We ran r2SCAN on r2SCAN+rVV10 geometries on intact adsorbed AlHMe2 on bare NiAl(110) surface (coverage 1.08 per nm²) (remark: partly dissociated, with a bond stretched by over 18%) and found that its adsorbate-modified work function is 4.70 eV.
When reacted H2S (split into SH (on Co and Si) and H (on Co)) on adsorbate-free CoSi2(111) cut to expose an intact Si-Co-Si sandwich layer (coverage 0.91 per nm²) is calculated with r2SCAN on r2SCAN+rVV10 geometries (remark: other products may be lower), the adsorbate-modified work function is 4.96 eV.
When the adsorbed product of the step aniline → NHPh* + H* (aniline dissociates at a bond to H) on clean Cu(111) (coverage 1.14 per nm²) is calculated with r2SCAN on r2SCAN+rVV10 geometries (remark: the product may have lower forms), the adsorbate-modified work function is 3.99 eV.
When reacted SiHMe3 (split into C3H9Si (on Ru) and H (on Ru)) on clean Ru(0001) (coverage 0.99 per nm²) is calculated with r2SCAN on r2SCAN+rVV10 geometries (remark: other products may be lower), the adsorbate-modified work function is 4.29 eV.
When reacted AlMe2(OiPr) (split into C4H10AlO (on W) and CH3 (on W)) on clean W(110) (coverage 0.88 per nm²) is calculated with r2SCAN on r2SCAN+rVV10 geometries (remark: other products may be lower), the adsorbate-modified work function is 3.87 eV.
When reacted W(CO)6 (split into C5O5W (on Mo and O) and CO (on Mo)) on Mo(110) with half a monolayer of O adsorbed at three-fold hollows in a (2×1) pattern (coverage 0.89 per nm²) is calculated with r2SCAN on r2SCAN+rVV10 geometries (remark: other products may be lower), the adsorbate-modified work function is 5.19 eV.
When intact adsorbed SiHCl3 on clean NiSi(010) (Pnma setting, b the shortest axis) (coverage 0.89 per nm²) is calculated with r2SCAN on r2SCAN+rVV10 geometries (remark: the thin slab distorts; the surface is metastable, as it has a lower form; at best metastable, as a reacted form is lower), the adsorbate-modified work function is 5.08 eV.
We ran r2SCAN on r2SCAN+rVV10 geometries on intact adsorbed HfI4 on bare RuAl(110) surface (coverage 1.00 per nm²) (remark: partly dissociated, with a bond stretched by over 18%) and found that its adsorbate-modified work function is 4.22 eV.